First-principles data

clean Pt(111), MoO2Cl2 adsorbed on a full inhibitor layer of (dimethylamino)trimethylsilane (bound by SiMe3(NMe2) → SiC5H14N* + ½ H2; 1.8 per nm²), less one molecule per cell,, slab cell with a surface area of 1.67 nm² / r2SCAN+rVV10 (remark: not checked against measurements) / adsorption energy for molecular (undissociated) adsorption, negative if favourable: -1.64 eV
amorphous Si3N4 with surface densities of 4.3 NH2 and 4.3 NH per nm², bis(ethylcyclopentadienyl)ruthenium adsorbed on a full inhibitor layer of butylamine (bound by BuNH2 → C4H11N*; 1.7 per nm²), less one molecule per cell,, slab cell with a surface area of 1.16 nm² / optB88-vdW//r2SCAN+rVV10 (remark: not checked against measurements; one patch of a glass that a learned potential made; the slab has a lower form) / adsorption energy for molecular (undissociated) adsorption, negative if favourable: -1.31 eV
a-Al2O3 with an OH site density of 7.2 sites/nm², isopropoxodimethylaluminium adsorbed on a full inhibitor layer of acetic acid (bound by AcOH + OH* → C2H3O2* + H2O; 5.4 per nm²), less one molecule per cell,, slab cell with a surface area of 1.11 nm² / HSE06-D3(BJ)//r2SCAN+rVV10 (remark: not checked against measurements; one patch of a glass that a learned potential made; the reference layer relaxed to a lower form; the slab has a lower form) / adsorption energy for molecular (undissociated) adsorption, negative if favourable: -1.62 eV
clean W(110), TaCl5 adsorbed on a full inhibitor layer of butanethiol (bound by BuSH → C4H9* + S* + ½ H2; 2.7 per nm²), less one molecule per cell,, slab cell with a surface area of 1.48 nm² / optB88-vdW//r2SCAN+rVV10 (remark: not checked against measurements) / adsorption energy for molecular (undissociated) adsorption, negative if favourable: -3.03 eV
amorphous SiO2 with 4.1 OH per nm², bis(ethylcyclopentadienyl)ruthenium adsorbed on a full inhibitor layer of hexamethyldisilazane (bound by SiMe3(NHSiMe3) + H* → SiC3H9* + SiC3H11N; 2.8 per nm²), 1.45 nm² cell / rev-vdW-DF2//r2SCAN+rVV10 (remark: not checked against measurements; one patch of a glass that a learned potential made; the slab has a lower form) / adsorption energy for molecular (undissociated) adsorption, negative if favourable: -0.48 eV
clean Cu(111), HfCl4 adsorbed on a full inhibitor layer of butylamine (bound by BuNH2 → C4H10N* + ½ H2; 6.1 per nm²), slab cell with a surface area of 1.48 nm² / r2SCAN+rVV10 (remark: not checked against measurements) / adsorption energy for molecular (undissociated) adsorption, negative if favourable: -0.30 eV
clean Mo(110), bis(tert-butylimido)bis(dimethylamido)molybdenum adsorbed on a full inhibitor layer of aniline (bound by aniline → C6H6N* + ½ H2; 2.6 per nm²), slab cell with a surface area of 1.54 nm² / rev-vdW-DF2//r2SCAN+rVV10 (remark: not checked against measurements) / adsorption energy for molecular (undissociated) adsorption, negative if favourable: -0.76 eV
clean Ru(0001), tricarbonyl(trimethylenemethane)ruthenium adsorbed on a full inhibitor layer of HCOOH (bound by HCOOH → CHO2* + ½ H2; 7.6 per nm²), slab cell with a surface area of 1.57 nm² / rev-vdW-DF2//r2SCAN+rVV10 (remark: not checked against measurements) / adsorption energy for molecular (undissociated) adsorption, negative if favourable: -0.50 eV
clean (100)-oriented TiN surface, aniline adsorbed, slab cell with a surface area of 1.16 nm² / optB88-vdW//r2SCAN+rVV10 (remark: not checked against measurements) / adsorption energy for molecular (undissociated) adsorption, negative if favourable: -1.31 eV
amorphous WO3 with 4.1 OH/nm² (model of the native oxide on W), MoO2Cl2 adsorbed on a full inhibitor layer of butanethiol (bound by BuSH + OH* → C4H9S* + H2O; 4.1 per nm²), slab cell with a surface area of 1.46 nm² / HSE06-D3(BJ)//r2SCAN+rVV10 (remark: not checked against measurements; one patch of a glass that a learned potential made) / adsorption energy for molecular (undissociated) adsorption, negative if favourable: -0.88 eV
hydroxylated monoclinic ZrO2(-111) facet bearing 4.5 bridging OH groups per square nanometer, H2O adsorbed on a full inhibitor layer of butylphosphonic acid (bound by BuPO3H2 + OH* → PC4H10O3* + H2O; 4.5 per nm²), slab cell with a surface area of 1.33 nm² / HSE06-D3(BJ)//r2SCAN+rVV10 (remark: r2SCAN+rVV10 missed its lab check on layers' densities and losses; the reference surface relaxed to a lower form) / adsorption energy for molecular (undissociated) adsorption, negative if favourable: -0.35 eV
amorphous MoO3 with 4.1 OH per nm² (a model of molybdenum's native oxide), butylphosphonic acid adsorbed, 1.46 nm² cell / rev-vdW-DF2//r2SCAN+rVV10 (remark: not checked against measurements; one patch of a glass that a learned potential made) / adsorption energy for molecular (undissociated) adsorption, negative if favourable: -1.67 eV
bare C54-TiSi2(001) slab, MoCl5 adsorbed on a full inhibitor layer of trimethoxy(propyl)silane (bound by Si(nPr)(OMe)3 → SiC5H13O2* + CH3O*; 1.3 per nm²), less one molecule per cell,, slab cell with a surface area of 1.57 nm² / rev-vdW-DF2//r2SCAN+rVV10 (remark: not checked against measurements; the slab has a lower form) / adsorption energy for molecular (undissociated) adsorption, negative if favourable: -7.50 eV
a-HfO2 with an OH site density of 6.7 sites/nm², (cyclopentadienyl)tris(dimethylamido)hafnium adsorbed on a full inhibitor layer of pyrrole (bound by pyrrole + OH* → C4H4N* + H2O; 3.3 per nm²), slab cell with a surface area of 1.19 nm² / ωB97M-V//r2SCAN+rVV10 (remark: not checked against measurements; one patch of a glass that a learned potential made) / adsorption energy for molecular (undissociated) adsorption, negative if favourable: -1.18 eV